YFe4Ge2 in Pnnm by DFT (r2SCAN) -> lowest E_f (antisite pair) 1.52 eV
Ge₄SiSe₆ in Cc by r2SCAN+rVV10 -> lowest E_f (antisite pair) 1.20 eV
Mn₅Fe₂ in C2/c by DFT (r2SCAN) -> lowest E_f (antisite pair) 0.35 eV
Ni₃Pt₂ in P1̄ by DFT (r2SCAN) -> lowest E_f (antisite pair) -0.13 eV
VCuAl₂ in P4/mmm by DFT (r2SCAN) -> lowest E_f (antisite pair) 0.78 eV
ScV3O9 in C2/c by DFT (r2SCAN) -> lowest E_f (antisite pair) 2.48 eV
Sc₅Ge₃ in P6₃/mcm by DFT (r2SCAN) (remark: another defect is cheaper) -> lowest E_f (antisite pair) 5.25 eV
Fe₃Co₄Ge₂ in P3̄m1 by DFT (r2SCAN) -> lowest E_f (antisite pair) 0.30 eV